Computed values

HSEsol gives Cu2CdGeTe4 (space group I-42m) a volume of 27.8 Å³ per atom.
In experiments on BeO (P63mc), the Young's modulus is 345 GPa. In experiments on BeO (bromellite, P63mc), the shear modulus is 161.8 GPa (ultrasonic). r2SCAN predicts that BeO (space group P42/mnm) has a shear modulus of 140 GPa and a Young's modulus of 344 GPa.
r2SCAN gives MnFe3O8 (space group C2/m) a magnetic moment of 0.00 μB per atom.
r²SCAN+rVV10 gives rubidium dititanate (Rb2Ti2O5) (space group C2/m) a shear modulus of 35 GPa and a Young's modulus of 90 GPa.